ωB97M-V/SMD//B3LYP-D4 run on Si–Si cleavage step in silicon wet etching by aqueous OH⁻ with N(CH3)4⁺ (cluster model Si(SiH3)2(OH)-SiH3), 3 additional explicit water molecules, 1 M preassociated etchant, associative pathway (remark: this method missed its lab check; the change with temperature is unreliable) finished: effective activation Gibbs energy at 80 °C (maximum rise above the lowest preceding minimum, reactants included) = 52.0 kJ/mol, log10 of the Eyring rate constant per bond (s⁻¹) at 80 °C and 1 M preassociated etchant = 5.2
ωB97M-V/SMD//B3LYP-D4 run on breaking of the Si-O bond of Si(OH)3-OH with HF as the aqueous etchant, no further explicit waters, etchant at 1 mol/L, associative path (remark: this method missed its lab check; the change with temperature is unreliable) finished: effective activation Gibbs energy at 80 °C (maximum rise above the lowest preceding minimum, reactants included) = 100.9 kJ/mol, log10 k (Eyring, per bond, k in s⁻¹, 80 °C, 1 M etchant) = -2.1
ωB97M-V/SMD//B3LYP-D4 run on the aqueous oxidation of the Si-Ge bond of SiH2(GeH3)-GeH3 (a cluster model of SiGe) by H2SO5, 3 further explicit waters, etchant at 1 mol/L, its parts already together, one-step oxidation (remark: this method missed its lab check; the change with temperature is unreliable; ωB97M-V's barriers for Ge and SiGe are far above those from measured etch rates) finished: effective activation Gibbs energy at 80 °C (maximum rise above the lowest preceding minimum, reactants included) = 146.2 kJ/mol, log10 of the Eyring rate constant per bond (s⁻¹) at 80 °C and 1 M preassociated etchant = -8.8, effective activation Gibbs energy at 130 °C (maximum rise above the lowest preceding minimum, reactants included) = 154.7 kJ/mol, log10 of the Eyring rate constant per bond (s⁻¹) at 130 °C and 1 M preassociated etchant = -7.1
ωB97M-V/SMD//B3LYP-D4 run on the aqueous cleavage of the Si-O bond of SiH-O at a corner of the cage Si4O6, whose other corners bear H (a cluster model of hydrogen silsesquioxane) by water, 3 further explicit waters, in pure water, associative path (remark: this method missed its lab check; the change with temperature is unreliable) finished: effective activation Gibbs energy at 80 °C (maximum rise above the lowest preceding minimum, reactants included) = 62.1 kJ/mol, log10 of the per-bond transition state theory rate in s⁻¹ at 80 °C in pure H2O = 3.7, effective activation Gibbs energy at 160 °C (maximum rise above the lowest preceding minimum, reactants included) = 75.4 kJ/mol, log10 of the per-bond transition state theory rate in s⁻¹ at 160 °C in pure H2O = 3.9
ωB97M-V/SMD//B3LYP-D4 run on cleavage of the Ge-H bond in GeH(GeH3)F-H (Ge cluster model) by aqueous HF2⁻, adduct-free direct pathway, 1 M etchant, 3 added explicit waters (remark: this method missed its lab check; the change with temperature is unreliable; ωB97M-V's barriers for Ge and SiGe are far above those from measured etch rates) finished: effective activation Gibbs energy at 80 °C (maximum rise above the lowest preceding minimum, reactants included) = 130.6 kJ/mol, log10 k (Eyring, per bond, k in s⁻¹, 80 °C, 1 M etchant) = -6.5
ωB97M-V/SMD//B3LYP-D4 run on Si–N bond scission by NH4⁺/HF2⁻ in water for the Si(NH2)2(OH)-NHSiH3 cluster model of silicon nitride, 3 additional explicit water molecules, 1 M preassociated etchant, associative pathway (remark: this method missed its lab check; the change with temperature is unreliable; probably overstates the barrier, as another protonated group would leave first; ωB97M-V's Si-N barriers are far below those from measured etch rates) finished: effective activation Gibbs energy at 80 °C (maximum rise above the lowest preceding minimum, reactants included) = 40.8 kJ/mol, log10 of the Eyring rate constant per bond (s⁻¹) at 80 °C and 1 M preassociated etchant = 6.8
ωB97M-V/SMD//B3LYP-D4 run on aqueous wet-etch step in which water breaks the Ge-H bond of the germanium model cluster GeH(GeH3)F-H, 3 additional explicit water molecules, pure water, associative mechanism (remark: this method missed its lab check; the change with temperature is unreliable; ωB97M-V's barriers for Ge and SiGe are far above those from measured etch rates) finished: effective activation Gibbs energy at 80 °C (maximum rise above the lowest preceding minimum, reactants included) = 151.9 kJ/mol, log10 of the per-bond transition state theory rate in s⁻¹ at 80 °C in pure H2O = -9.6, effective activation Gibbs energy at 160 °C (maximum rise above the lowest preceding minimum, reactants included) = 165.8 kJ/mol, log10 of the per-bond transition state theory rate in s⁻¹ at 160 °C in pure H2O = -7.0
ωB97M-V/SMD//B3LYP-D4 run on HF-facilitated water attack on cluster-modeled SiO2 (Si(OH)3-OSiH3) with Si-O bond rupture in an aqueous medium, microsolvated by 3 extra waters, 1 mol/L etchant, associative route (remark: this method missed its lab check; the change with temperature is unreliable) finished: effective activation Gibbs energy at 80 °C (maximum rise above the lowest preceding minimum, reactants included) = 99.8 kJ/mol, log10 k (Eyring, per bond, k in s⁻¹, 80 °C, 1 M etchant) = -1.9
ωB97M-V/SMD//B3LYP-D4 run on Si-Si bond cleavage in SiH2(OH)-Si(OH)3 (a cluster model of silicon) by F⁻ in aqueous solution, microsolvated by 3 extra waters, 1 mol/L etchant, associative route (remark: this method missed its lab check; the change with temperature is unreliable) finished: effective activation Gibbs energy at 80 °C (maximum rise above the lowest preceding minimum, reactants included) = 79.0 kJ/mol, log10 k (Eyring, per bond, k in s⁻¹, 80 °C, 1 M etchant) = 1.2
ωB97M-V/SMD//B3LYP-D4 run on aqueous silicon nitride etch step in which water breaks the Si-N bond of the model cluster SiF3-N(SiH3)2 with the help of F⁻, microsolvated by 3 extra waters, 1 mol/L etchant, associative route (remark: this method missed its lab check; the change with temperature is unreliable; ωB97M-V's Si-N barriers are far below those from measured etch rates) finished: Gibbs energy of activation at 80 °C taken as the largest increase from the reactants or any preceding minimum on or off the reaction path = 68.6 kJ/mol, log10 k (Eyring, per bond, k in s⁻¹, 80 °C, 1 M etchant) = 2.7
ωB97M-V/SMD//B3LYP-D4 run on H2O2-induced Ge–N bond breaking without O–O dissociation at an oxidized germanium nitride surface in water (cluster model: Ge(OH)3-NH2), microsolvated by 3 extra waters, 1 mol/L etchant, associative route (remark: this method missed its lab check; the change with temperature is unreliable) finished: effective activation Gibbs energy at 80 °C (maximum rise above the lowest preceding minimum, reactants included) = 64.3 kJ/mol, log10 k (Eyring, per bond, k in s⁻¹, 80 °C, 1 M etchant) = 3.4
ωB97M-V/SMD//B3LYP-D4 run on rupture of the Si–F bond in Si(OH)F2-F by hydrolysis in aqueous medium with HF as promoter, microsolvated by 3 extra waters, 1 mol/L etchant, associative route (remark: this method missed its lab check; the change with temperature is unreliable) finished: Gibbs energy of activation at 80 °C taken as the largest increase from the reactants or any preceding minimum on or off the reaction path = 67.9 kJ/mol, log10 k (Eyring, per bond, k in s⁻¹, 80 °C, 1 M etchant) = 2.8